DFT results

Crystal & Symmetry & Functional & Result \\
\hline
orthorhombic Zr$_{6}$PdZn$_{5}$ & No. 71 & r2SCAN & log moment slope with log volume 5.61; hydrostatic bulk modulus 117 GPa \\
rhombohedral Sm$_{2}$Mn$_{2}$Fe$_{15}$ & No. 166 & r2SCAN & states at the Fermi level 0.80 per eV per atom \\
rhombohedral Ba$_{3}$Lu$_{4}$O$_{9}$ & No. 146 & r2SCAN shifted to the HSE06 gap & onset of direct absorption at 1 per μm 5.06 eV; calculated onset above band gap 0.06 eV; onset of direct absorption at 10 per μm 5.56 eV; direct absorption at 589 nm 0.00 per μm; efficiency of an ideal solar cell 0.5 μm thick by direct absorption 0.0 % \\
2H-AgGaO$_{2}$ & - & r2SCAN shifted to the HSE06 gap & refractive index at long wavelengths 2.23; electronic permittivity 4.96; refractive index at 589 nm 2.31; birefringence at long wavelengths 0.091; birefringence at 589 nm 0.117; onset of direct absorption at 1 per μm 4.08 eV \\
InGaCrF6 & C2 & r2SCAN+U & bulk over shear modulus 2.88; longitudinal sound speed 3.51 km/s; transverse sound speed 1.71 km/s; mean sound speed 1.92 km/s; Debye temperature 224 K; minimum lattice thermal conductivity 0.59 W/(m K) \\
Rb2MgMnH6 & P-3m1 & r2SCAN & mean Bader basin volume (Rb) 29.6 Å³; mean Bader basin volume (Mg) 6.1 Å³; mean Bader basin volume (Mn) 12.3 Å³; mean Bader basin volume (H) 12.8 Å³ \\
monoclinic C$_{9}$H$_{7}$ClO$_{2}$ & No. 14 & r2SCAN+rVV10 shifted to the HSE06 gap & refractive index at 589 nm (at 44° from a) 1.69; refractive index at 589 nm (at 35° from c) 1.73; refractive index at 589 nm (along b) 1.76 \\
cubic Ba$_{4}$MnSn$_{3}$O$_{12}$ & No. 229 & r2SCAN+SOC & spin magnetisation 0.13 T \\
monoclinic CuSe$_{2}$ & No. 12 & r2SCAN & states at the Fermi level 0.49 per eV per atom \\
HfZrMo4 & F-43m & r2SCAN & electrons per atom (filled shells, Hf 5d) 2.8; band centre from the Fermi level (filled shells, Hf 5d) -1.72 eV; electrons per atom (filled shells, Zr 4d) 2.9; band centre from the Fermi level (filled shells, Zr 4d) -1.70 eV; electrons per atom (filled shells, Mo 4d) 5.2; band centre from the Fermi level (filled shells, Mo 4d) -2.30 eV \\
cubic IrZn$_{4}$ & No. 229 & r2SCAN & colour CIELAB (L*) 69; colour CIELAB (a*) 5; colour CIELAB (b*) 2; colour CIELAB (C*) 6 \\
monoclinic Ba$_{4}$PdAg & No. 15 & r2SCAN+rVV10 & resistivity times mean free path along worst axis 38.0 ×10⁻¹⁶ Ω m²; spin polarisation of current 20 % \\